{"formula": "a-HfO2 terminated by OH at an areal density of 6.7 nm⁻²", "case": "band of the Hf-O stretch of O bonded to two Hf (mixed with the Hf-O stretch of OH bonded to two Hf; one mode per cell) at the reacting site before the step O-H* + O-HfCl3* → (O)2HfCl2* + HCl (earlier: HfCl4 binds at O-H and loses Cl as HCl), cell area 1.2 nm²", "xc": "r2SCAN+rVV10", "remark": "one small patch, and a learned potential made the glass; less sure, as it couples to atoms that were held", "contrib. of named motion to band [%]": 33}
{"formula": "(NH2 + H)/AlN(10-10) at full coverage (one NH2 atop each surface Al, one H atop each surface N)", "case": "band of the bend of NH bonded to three Al (mixed with the Mo-O stretch of O bonded to Mo; the lower in wavenumber of 2 such; one mode per cell) at the reacting site after the step N-H* + MoO2Cl2 → N-MoO2Cl* + HCl, cell area 0.9 nm²", "xc": "r2SCAN+rVV10", "remark": "the product may have lower forms", "contrib. of named motion to band [%]": 70}
{"formula": "clean AlAs(110)", "case": "band of the rock of CH3 bonded to C (mixed with the C-C stretch of CH3 bonded to C; the 3rd highest in wavenumber of 3 such; 3 modes per cell) at the reacting site after the step AsH2C(CH3)3(g) → AsHC(CH3)3* + H* (at two bonded surface atoms (bare Al and bare As)), 1.4 nm² cell", "xc": "r2SCAN+rVV10", "remark": "the product may have lower forms", "contrib. of named motion to band [%]": 66}
{"formula": "amorphous InGaZnO4 with 6.9 OH per nm²", "case": "band of the torsion of OH bonded to Si (mixed with the bend of OH bonded to two Zn; bend of OH bonded to Ga and In; one mode per cell) at the reacting site after the step O-SiH3* + H2O → O-SiH2(OH)* + H2 (earlier: SiH3(NiPr2) binds at O-H and loses NiPr2 as HNiPr2), 1.2 nm² cell", "xc": "r2SCAN+rVV10", "remark": "one small patch, and a learned potential made the glass; the product may have lower forms", "contrib. of named motion to band [%]": 30}
{"formula": "hydroxylated (101) face of α-cristobalite SiO2 with 4.9 OH nm⁻² present as single silanols", "case": "band of the skeletal bend at N bonded to two C, Hf and Zn (mixed with the skeletal bend at Hf bonded to three N and O; Zn-N stretch of N bonded to two C, Hf and Zn; one mode per cell) at the reacting site after the step Zn-O-H* + Hf(NMe2)4 → Zn-O-Hf(NMe2)3* + HNMe2 (earlier: ZnMe2 binds at O-H and loses Me as CH4, then H2O replaces the grafted group's Me with OH, releasing CH4), cell area 1.6 nm²", "xc": "r2SCAN+rVV10", "remark": "the product may have lower forms", "contrib. of named motion to band [%]": 21}
{"formula": "bare Ir(111)", "case": "band of the rock of CH3 bonded to C (the 3rd highest in wavenumber of 3 such; 4 modes per cell) at the reacting site before the step ZnEt* → Zn* + Et* (earlier: ZnEt2 dissociates at its bond to Et), 1.0 nm² cell", "xc": "r2SCAN+rVV10", "remark": "noisy force constants", "contrib. of named motion to band [%]": 55}
{"formula": "clean Ta(110)", "case": "band of the bend of CH bonded to two C and two Ta (mixed with the bend of CH bonded to two C and Ta; C-C stretch of CH bonded to two C and Ta; the 4th highest in wavenumber of 9 such; 2 modes per cell) at the reacting site after the step RuCp2 → Ru(C5H5)* + C5H5*, cell area 1.2 nm²", "xc": "r2SCAN+rVV10", "remark": "the product may have lower forms", "contrib. of named motion to band [%]": 41}
{"formula": "bare W(110)", "case": "band of the bend of CH bonded to two C and three W (mixed with the C-C stretch of CH bonded to two C and two W; bend of CH bonded to two C and W; the 2nd highest in wavenumber of 3 such; one mode per cell) at the reacting site after the step RuCp2 → Ru(C5H5)* + C5H5*, 1.1 nm² cell", "xc": "r2SCAN+rVV10", "remark": "the product may have lower forms", "contrib. of named motion to band [%]": 43}
{"formula": "Ge(100)-(2×1), with one SH and one H on each dimer, and every SH on the same side of the row", "case": "band of the skeletal bend at Mo bonded to Cl, two O and S (one mode per cell) at the reacting site after the step S-H* + MoO2Cl2 → S-MoO2Cl* + HCl, 1.3 nm² cell", "xc": "r2SCAN+rVV10", "remark": "the product may have lower forms", "contrib. of named motion to band [%]": 79}
{"formula": "La2O3(0001) (hexagonal, hydroxylated, 10.0 OH/nm²)", "case": "band of the bend of OH bonded to three La (one mode per cell) at the reacting site after the step O-H* + SiMe3(NMe2) → O-SiMe3* + HNMe2, cell area 1.2 nm²", "xc": "r2SCAN+rVV10", "remark": "one of several forms of this termination; the product may have lower forms", "contrib. of named motion to band [%]": 79}
{"formula": "β-Si3N4(0001) surface terminated with 6.0 NH2 and 6.0 NH per nm²", "case": "band of the twist of NH2 bonded to two Si (mixed with the Mo-N stretch of N bonded to Mo and Si; one mode per cell) at the reacting site after the step N-MoF5* + NH3 → N-MoF4(NH2)* + HF (earlier: MoF6 binds at N-H and loses F as HF; one surface proton had also moved), cell area 1.5 nm²", "xc": "r2SCAN+rVV10", "remark": "the product may have lower forms", "contrib. of named motion to band [%]": 60}
{"formula": "hydroxylated α-Al2O3(0001) (15.3 bridging OH/nm²)", "case": "band of the antisymmetric Al-O stretch of O bonded to two Al and Hf (mixed with the skeletal bend at Hf bonded to Cl and three O; 3 modes per cell) at the reacting site after the step O-H* + (O)2HfCl2* → (O)3HfCl* + HCl (earlier: HfCl4 binds at O-H and loses Cl as HCl, then the grafted group loses Cl as HCl to another O-H), cell area 1.4 nm²", "xc": "r2SCAN+rVV10", "remark": "the product may have lower forms; less sure, as it couples to atoms that were held", "contrib. of named motion to band [%]": 27}